Simulation summary

r²SCAN run on Pu2O2S in P-3m1, #164, (11-20)-oriented surface, 7.6 Å thick film (remark: doubtful: the cell isn't fully relaxed) finished: magnetization M = 2.00 Bohr magnetons per atom
r²SCAN run on GdSbO4 in P2/c, #13 finished: magnetization M = 1.17 Bohr magnetons per atom
HSE run on Fr3FeF6 in Fm-3m, #225, (110)-oriented surface, 13.5 Å thick film finished: magnetization M = 0.50 Bohr magnetons per atom
r²SCAN-L run on Mn3V3Si2 in Pn-3m, #224 (remark: doubtful) finished: magnetization M = 0.30 Bohr magnetons per atom